In experiments on undoped BP (zincblende, F-43m), the band gap is 2.1 eV (300 K).
Q: What does GFN1-xTB (tight binding) give for Pt incorporated on the B sublattice in wurtzite BP (P6_3mc) (1 out of 36)?
A: The computed max. energy gap near EF is 1.299 eV and the computed gap between the highest occupied and lowest unoccupied levels is 0.000 eV.

Task: estimate the DFT-r2SCAN result for Sc3Lu3Se4S4 (P-1).
Answer: ρ 5.787 g/cm^3, mean nearest-neighbour distance 2.676 Å, length of lattice vector a 6.563 Å, b-axis lattice constant 7.612 Å, c 7.715 Å and average bond length from Sc to its 6 closest atoms 2.689 Å

Q: What does optB86b-vdW give for the neutral Cu interstitial in Pt4Ti4GeSi3 (I-42m) (24-atom host supercell)?
A: The computed max. energy gap near EF is 0.854 eV and the computed gap between the highest occupied and lowest unoccupied levels is 0.000 eV.

Q: What does DFT-r2SCAN give for Mn incorporated on the Ni sublattice in Ni2ZrHfGe4 (P4mm) (1 out of 8)?
A: The substitutional energy is 0.91 eV.

Q: What does r2SCAN+D3(BJ) give for a neutral Te vacancy defect (site 1 of 4) in VZr2HfTe8 (P2/m) (24-atom host supercell)?
A: The D(E) averaged from about 0.4 eV below to about 0.4 eV above EF is 0.290 states/eV per atom, the spin polarisation near the Fermi level is 45.56 %, the total spin magnetic moment of the cell is 4.067 μB and the maximum local spin moment is 2.154 μB.

Q: What does HISS give for a (110) slab of Sc4Y5Mg (P4/mmm) (film thickness 7.3 Å)?
A: The vacuum work function is 2.79 eV.

Task: estimate the DFT-r2SCAN result for a (010) slab of Mg5SSe4 (Immm) (film thickness 10.8 Å).
Answer: specific surface energy 0.41 J m-2

Task: estimate the SevenNet-0 (machine-learned potential) result for ZnCuLuAs2 (P3m1).
Answer: volume per atom 19.3 Å^3/atom